First-principles data

| Compound | Case | Theory | Remark | Isotropic ²⁷Al hyperfine coupling a [MHz] | Axial ²⁷Al hyperfine coupling b (A∥ = a + 2b) [MHz] |
|---|---|---|---|---|---|
| corundum (aluminum(III) oxide) | pair made of C on the Al site and the O self-interstitial, charge +2, spin 1/2, about C1 symmetry, nucleus: Al with 6 O at 1.85 to 1.99 Å, 1.86 Å from the atom with the most spin | PBEsol on HSE06 geometries | the isotropic part lacks core polarization | -15.9 | 1.22 |
| AlN (aluminium nitride) | Si on the N site, charge +2, spin 3/2, about C3v symmetry, nucleus: Al with 3 N at 1.84 Å and 1 Si at 2.39 Å, 2.39 Å from the atom with the most spin, mean of 3 alike | hybrid DFT (HSE06) | the isotropic part lacks core polarization | 14.7 | 6.77 |